Simulation summary

Task: estimate the DSH result for triclinic Al₂Ga₄P₅As [P1].
Answer: calculated Eg 2.33 eV